{"compound": "adsorbed CuI splitting into Cu* and I* on the Al-terminated θ-CuAl2 (001) facet precovered with 21.9 Cu per nm²", "system": "1.46 nm² cell", "method": "r2SCAN+rVV10//rev-vdW-DF2", "remark": "this method puts whole depositions too far uphill; the surface itself rearranges; the layer rearranges into a lower form than its reference; an adsorbed state may be short-lived; it may split as it lands; the layer has a lower arrangement that the search missed; the layer is metastable; the products may have a lower form, or attract", "ΔE_rxn (species adsorbed separately) [eV]": 0.58}
{"compound": "bare (110) surface of In0.5Ga0.5As", "system": "etch step *AsH + HF(g) → F (on 1 Ga) + *AsH-H (HF splitting its H-F bond; once the site has reacted with 1 HF), 1.46 nm² cell", "method": "r2SCAN+rVV10", "remark": "not checked against measurements; other bonds change too; the alloy is an ordered stand-in", "E_product,min − E_reactants for the same dissociation, product bonding not necessarily as written [eV]": -0.74}
{"compound": "SiO2(101) (α-cristobalite, single SiOH: 4.9 nm⁻²)", "system": "C atom (bonded to 3 H and C; one of 9 alike) of intact adsorbed Al(tBu)3, coverage 0.61 per nm²", "method": "r2SCAN ΔSCF on r2SCAN+rVV10 geometries", "remark": "its lab check passed, but had no case like this", "BE(C 1s) relative to E_vac of the surface prior to adsorption (single-line experimental calibration) [eV]": 289.26}
{"compound": "wurtzite gallium nitride", "space_group": "P63mc, #186", "system": "complex of a manganese atom occupying a gallium lattice site and a fluorine atom occupying a nitrogen lattice site (Mn_Ga–F_N), charge +2, spin 2, about Cs symmetry, nucleus: Ga with 4 N at 1.93 to 1.95 Å, 3.25 Å from the atom with the most spin, mean of 2 alike", "method": "HSE", "⁶⁹Ga quadrupolar coupling constant CQ [MHz]": -6.86, "ηQ": 0.49, "Voronoi atomic spin population ρ [electrons]": 0.013, "atomic s spin population ρs (PAW sphere) [electrons]": 0.004, "local p-channel spin population (PAW-sphere projection) [electrons]": 0.006, "d-orbital spin population in the atom's PAW sphere [electrons]": 0.003}
{"compound": "h-boron nitride", "system": "complex of a carbon atom occupying a boron lattice site and a beryllium atom occupying a boron lattice site (C_B–Be_B), at the measured lattice, charge -1, spin 1/2, about Cs symmetry, nucleus: N with 1 C at 1.40 Å and 2 B at 1.44 to 1.46 Å, 1.4 Å from the atom with the most spin", "method": "HSE", "principal component of A(¹⁴N) with the smallest absolute value [MHz]": -6.00, "intermediate-magnitude principal value of the ¹⁴N hyperfine tensor [MHz]": -7.79, "largest-magnitude principal value of the ¹⁴N hyperfine tensor [MHz]": -7.92, "core polarisation term of the ¹⁴N isotropic HFCC [MHz]": 0.59}
{"compound": "Si0.5Ge0.5(100) with each dimer bearing OH at its Si end and H at its Ge end, on alternating sides from dimer to dimer along the row", "system": "band of the rock of CH3 bonded to Si (mixed with the antisymmetric Si-C stretch of CH3 bonded to Si; the 2nd highest in wavenumber of 3 such; 2 modes per cell) at the reacting site after the step O-H* + SiMe3(NMe2) → O-SiMe3* + HNMe2, 1.2 nm² cell", "method": "r2SCAN+rVV10", "remark": "one random arrangement of the alloy; the product may have lower forms", "band composition (share of the assigned motion) [%]": 64}
{"compound": "MgO", "space_group": "Fm-3m", "system": "B on Mg's site next to F on O's site, charge +1, spin 1/2, about Cs symmetry, nucleus: B with 3 O at 1.51 to 1.53 Å and 3 Mg at 2.53 to 2.54 Å, part of the defect and with the most spin", "method": "HSE", "remark": "in a test radical the isotropic part was over 25% off the all-electron value", "a_iso(¹¹B) [MHz]": 597, "¹¹B anisotropic hyperfine constant b (A∥ = a + 2b) [MHz]": 37.1}
{"compound": "beta-gallium(III) oxide", "space_group": "C2/m, #12", "system": "lead atom occupying a gallium lattice site (Pb_Ga), charge 0, spin 1/2, on the Ga site with 6 O at a mean 2.00 Å, about Cs symmetry, nucleus: Pb with 6 O at 2.19 to 2.35 Å, part of the defect and with the most spin", "method": "HSE", "remark": "this charge is never the stable one; the isotropic part lacks core polarization", "A_iso(²⁰⁷Pb) [MHz]": 40037, "anisotropic ²⁰⁷Pb hyperfine constant b (A∥ = a + 2b) [MHz]": -11.3}
{"compound": "the aqueous equilibrium [CeF3(H2O)4] + F⁻ ⇌ [CeF4(H2O)3]⁻ + H2O", "method": "r2SCAN-D4/SMD//B3LYP-D4 with 12 explicit outer waters", "remark": "the same calculation in ωB97M-V/SMD missed its lab check; the method's mean absolute error on like measurements is 2.9 log units; Ce's f orbital was held fixed, which can move it by several kJ/mol", "decadic logarithm of the complexation constant at 25 °C": -0.3}
{"compound": "gas-phase ligand exchange Ru(CH3)Cp(CO)2 + AlCl3 → RuCpCl(CO)2 + Al(CH3)Cl2", "method": "ωB97X-D3(BJ)", "activation entropy at 298 K and 1 bar relative to the separated reactants on the singlet surface [J/(mol K)]": -174.3, "ΔZPE‡ (singlet, relative to separated reactants) [kJ/mol]": -1.4}
{"compound": "anatase (titanium dioxide)", "system": "chromium atom occupying a titanium lattice site (Cr_Ti), net spin 1 μB at charge +3 and 2 μB at charge +2", "method": "r²SCAN", "remark": "the same atoms are lower as another defect; the spin is unsure; the host itself traps this carrier about as well; this method missed its lab check", "E(3+/2+) - E_VBM [eV]": 0.49, "E_CBM - E(3+/2+) [eV]": 2.03}
{"compound": "hexagonal TaN (tantalum nitride)", "space_group": "P-6m2, #187", "system": "sodium atom occupying a tantalum lattice site (Na_Ta), rich limits set by the pure elements or spontaneous vacancies, ignoring other compounds", "method": "RPBE on r2SCAN geometries", "remark": "not checked against measurements; a structure wasn't relaxed in its final electronic state", "defect formation energy of dissolved Na, Ta-rich chemical potentials, bulk Na reference [eV]": 3.62, "defect formation energy of dissolved Na, N-rich chemical potentials, bulk Na reference [eV]": 1.73}
{"compound": "SiH3Cl* → SiH3* + Cl* on a CoSi(100) slab (Co/Si-terminated) with a preadsorbed Cl coverage of 8.5 nm⁻²", "system": "1.17 nm² cell", "method": "RPBE//rev-vdW-DF2", "remark": "the saddle has no imaginary mode on a rigid slab; the layer rearranges into a higher form than its reference, and a lower one may exist; it binds differently on the clean surface", "transition-state destabilization relative to the clean surface, both energies referenced to the gas (positive = less stable) [eV]": 5.18}
{"compound": "the aqueous cleavage of the Al-N bond of AlF2(H2O)-NHAl(OH)2(H2O) (a cluster model of AlN) by acid hydrolysis with H3O⁺", "system": "3 further explicit waters, etchant at 1 mol/L, hydrolysis", "method": "ωB97M-V/C-PCM//B3LYP-D4", "remark": "this method missed its lab check; the metal has fewer neighbors than in many solids, so may react far more easily than its film; the metal may hold too few waters; ωB97M-V's barriers on metals are below measured ones; forms with a further bridge, which can be much lower, were left out", "ΔG‡ at 25 °C (maximum rise in G from the reactants or any prior minimum) [kJ/mol]": 52.7, "lg(k/s⁻¹) per bond from Eyring theory at 25 °C and c(etchant) = 1 mol/L": 3.6}
{"compound": "SiGe:Zn (F-43m, N_Zn = 7.3×10²⁰ cm⁻³, 3.12% of Si sites)", "system": "ordered alloy, periodic array of neutral dopants, at the undoped r2SCAN lattice, no spin-orbit coupling", "method": "LAK on r2SCAN geometries", "remark": "not checked against measurements", "Fermi level position below the VBM in a rigid-band model of the undoped host with the same number of holes [eV]": 0.442, "g(EF) of the undoped host in the rigid-band model at equal hole concentration [per eV per cm³]": 5.6e+21}
{"compound": "amorphous GeSe", "system": "reaction Ge-Ge + H2 → Ge-H + H-Ge of one molecule with one Ge-Ge bond, at one 2.7 Å bond picked for a low transition state, with the attacked Ge bonded to 3 Se and 1 Ge, and the leaving Ge to 2 Se and 2 Ge at angles of 101°, 113° and 127° to the bond", "method": "r2SCAN+rVV10", "remark": "a learned potential made the glass; other bonds change too", "ZPE(pre-reaction complex) − ZPE(free molecule) − ZPE(empty glass) [eV]": 0.11, "change in zero-point energy from the isolated gas molecule and empty glass to the transition state [eV]": 0.07, "zero-point vibrational energy correction to the reaction energy (isolated molecule and bare glass as reactants) [eV]": 0.12}
{"compound": "In2O3 (amorphous)", "system": "O atom (bonded to 3 In at 2.09 to 2.16 Å) (the lower in coupling of 2 such), defect-free, quenched sample 7", "method": "HSE06 on r2SCAN geometries", "remark": "such values missed their lab check; a learned potential made the glass; the sign means little, as η is near 1", "¹⁷O C_Q [MHz]": -3.36}
{"compound": "gaseous Mo(Me-amd)2", "system": "name: bis(N,N'-dimethylacetamidinato)molybdenum", "method": "binary-encounter-Bethe (BEB) theory on G0W0 levels//ωB97X-D3(BJ)", "remark": "not checked against measurements", "Maxwellian electron-impact ionization rate coefficient at Te = 2 eV [m³/s]": 3.4e-15, "Maxwellian electron-impact ionization rate coefficient at Te = 3 eV [m³/s]": 1.7e-14, "Maxwellian electron-impact ionization rate coefficient at Te = 5 eV [m³/s]": 7.7e-14, "Maxwellian electron-impact ionization rate coefficient at Te = 10 eV [m³/s]": 3.2e-13}
{"compound": "α-aluminum oxide", "system": "cobalt atom occupying an aluminum lattice site (Co_Al), charge -2, spin 1, about C3 symmetry, nucleus: Al with 6 O at 1.90 to 1.93 Å, 2.6 Å from the atom with the most spin", "method": "r2SCAN on HSE06 geometries", "remark": "the isotropic part lacks core polarization", "²⁷Al Fermi contact coupling A_iso [MHz]": -1.44, "axial part b of the aluminum-27 hyperfine interaction (A∥ = A_iso + 2b) [MHz]": 0.98}
{"compound": "F⁻/NH4⁺ attack on the Si–N bond of Si(OSiH3)3–NHSiH3 (SiON cluster model) in water", "system": "3 further explicit waters, etchant at 1 mol/L, its parts already together, associative path", "method": "ωB97M-V/C-PCM//B3LYP-D4", "remark": "this method missed its lab check; the change with temperature is unreliable; ωB97M-V's Si-N barriers are far below those from measured etch rates", "base-10 logarithm of the per-bond Eyring rate in s⁻¹ at 80 °C and a pre-associated etchant concentration of 1 mol L⁻¹": 2.5}
{"compound": "gas-phase dissociation TeMePh → TeMe + Ph", "method": "B2GP-PLYP-D3(BJ)//ωB97X-D3(BJ)", "remark": "not checked against measurements", "BDE(0 K) [eV]": 2.73}
{"compound": "diamond(100)(2×1) with a single H on every dimer atom", "system": "etch step (*C)2(*CH)CH + CH3(g) → (*C)2(*CH)C• + CH4(g) (CH3• taking H), 1.01 nm² cell", "method": "r2SCAN+rVV10", "remark": "charges from the smooth valence density", "partial charge (Bader) on the reacting hydrogen at the transition state [e]": 0.14}
{"compound": "a shorted capacitor of polar (Pca21) Hf0.5Zr0.5O2 (001) between Si-ended WSi2(001) electrodes", "system": "8 cation planes thick, ordered alloy, tetragonal WSi2 strained to fit the film, abrupt single-domain model, polarization counted from cubic fluorite", "method": "LDA on r2SCAN+rVV10 geometries", "remark": "the same calculation in HSE06 missed its lab check", "conduction-band offset from the electrode Fermi level (P toward the interface) [eV]": 1.96}
{"compound": "amorphous InGaZnO4 with 6.9 OH/nm²", "system": "band of the Zn-C stretch of CH2 bonded to C and Zn (mixed with the Ga-O stretch of O bonded to Ga, In and Zn; one mode per cell) at the reacting site before the step O-H* + O-ZnEt* → (O)2Zn* + C2H6 (earlier: ZnEt2 binds at O-H and loses Et as C2H6), 1.2 nm² cell", "method": "r2SCAN+rVV10", "remark": "not checked against measurements; one small patch, and a learned potential made the glass", "out-of-plane IR intensity per cell [km/mol]": 8.6}